Computed values

LaZn3P3 (lanthanum zinc phosphide) (P63/m) by r²SCAN (remark: has imaginary modes) → electronic dielectric constant 10.6, ionic contribution to the dielectric constant 9.70, n 3.26, birefringence magnitude 0.195, sub-bandgap reflectance 0.282, electronic polarizability volume 28.7 Å³ per formula unit